compound, case, method, remark, result
α-cristobalite SiO2(101) with 4.9 single silanols per nm², "reaction O-Hf(NEtMe)3* + H2O2 → O-Hf(NEtMe)2(OOH)* + HNEtMe (co-reactant's ligand exchange; following O-H* + Hf(NEtMe)4 → O-Hf(NEtMe)3* + HNEtMe; the grafted Hf is bonded to one O and one OH of the surface), 1.63 nm² cell", r²SCAN+rVV10, -, length of the new Hf-O bond in the product 2.08 Å; length of the new H-O bond in the product 0.97 Å
surface reaction SiCl3OC(CH3)(CHC(CH3)(O))(ads) → acac(ads) + SiCl3(ads) on NiSi2(111) with Si termination, acac: acetylacetonate, rev-vdW-DF2, "not checked against measurements; a lower, chelated state may have been missed", reaction energy (each species adsorbed separately) -0.16 eV